Computed values

Within r²SCAN shifted to the HSE06 gap, La2CuAlSe5 in Cmc21 is found to have a static refractive index n(0) of 2.83, an ion-clamped dielectric constant of 8.00, a n(589 nm) of 3.25, a zero-frequency electronic birefringence Δn(0) of 0.034, a birefringence at 589 nm of 0.203 and an optical absorption edge at 1 μm⁻¹ (direct transitions only) of 1.96 eV.
Rb2Np2ZrS6 in C2/m was studied in r²SCAN+rVV10 shifted to the HSE06 gap, where its static refractive index n(0) equals 2.61, its ion-clamped dielectric constant equals 6.79, its n(589 nm) equals 2.41, its zero-frequency electronic birefringence Δn(0) equals 0.709, its birefringence at 589 nm equals 0.591 and its optical absorption edge at 1 μm⁻¹ (direct transitions only) equals 1.44 eV.
Within r²SCAN+rVV10 shifted to the HSE06 gap, C14H18CdO12S2 in P-1 is found to have a static refractive index n(0) of 1.77, an ion-clamped dielectric constant of 3.12, a n(589 nm) of 1.81, a zero-frequency electronic birefringence Δn(0) of 0.351, a birefringence at 589 nm of 0.402 and an Abbe's number of 24.
K3Co2H9 in P63/mmc was studied in r²SCAN shifted to the HSE06 gap, where its static refractive index n(0) equals 1.68, its ion-clamped dielectric constant equals 2.82, its n(589 nm) equals 1.71, its zero-frequency electronic birefringence Δn(0) equals 0.109, its birefringence at 589 nm equals 0.122 and its Abbe's number equals 31.
Within r²SCAN+rVV10 shifted to the HSE06 gap, Fr2NaDyBr6 in Fm-3m (remark: 4f levels left out) is found to have a static refractive index n(0) of 1.78, an ion-clamped dielectric constant of 3.17, a n(589 nm) of 1.81, an Abbe's number of 34, an optical absorption edge at 1 μm⁻¹ (direct transitions only) of 5.72 eV and a calculated absorption threshold measured from the band-gap energy of 0.16 eV.
Na2LiRuF6 in P21/c was studied in r²SCAN shifted to the HSE06 gap, where its static refractive index n(0) equals 1.52, its ion-clamped dielectric constant equals 2.32, its n(589 nm) equals 1.54, its zero-frequency electronic birefringence Δn(0) equals 0.015, its birefringence at 589 nm equals 0.018 and its Abbe's number equals 38.
Within r²SCAN+rVV10 shifted to the HSE06 gap, AgCuZrTe3 in C2/m is found to have a static refractive index n(0) of 3.65, an ion-clamped dielectric constant of 13.3, a n(589 nm) of 3.96, a zero-frequency electronic birefringence Δn(0) of 0.356, a birefringence at 589 nm of 0.579 and an optical absorption edge at 1 μm⁻¹ (direct transitions only) of 0.81 eV.
gold difluoride in I4/mcm was studied in r²SCAN shifted to the HSE06 gap+SOC, where its static refractive index n(0) equals 2.36, its ion-clamped dielectric constant equals 5.56, its n(589 nm) equals 3.64, its zero-frequency electronic birefringence Δn(0) equals 0.337, its birefringence at 589 nm equals 0.777 and its optical absorption edge at 1 μm⁻¹ (direct transitions only) equals 1.73 eV.